Simulation summary

Within optB86b-vdW, a HfS2 monolayer on a polar CuInP2Se6 monolayer (√3 × √3 R30° on 1 × 1, polar layer strained to fit, switching from the away-from-HfS2 to the toward-HfS2 dipole state) (remark: not checked against measurements; rough, as the gap is nearly or fully closed) is found to have a change in the electrostatic potential step (vacuum above minus below) of 0.580 V, a change in the valence band offset (HfS2's edge minus the polar layer's) of -0.244 eV, a change in the conduction band offset (HfS2's edge minus the polar layer's) of -0.258 eV and a change in the mean electrostatic potential at HfS2's atoms relative to the polar layer's of 0.262 V.